First-principles data

* Gd2CoGe2 [C2/m]: r²SCAN Drude plasma energy ħΩ_p 2.31 eV, root-mean-square Fermi velocity 2.77 ×10⁵ m/s, ρ·λ 28.5 ×10⁻¹⁶ Ω m², ωp,min 1.72 eV, ωp,max 2.90 eV, product of bulk resistivity and mean free path (ρ0λ) along the optimal axis 18.6 ×10⁻¹⁶ Ω m²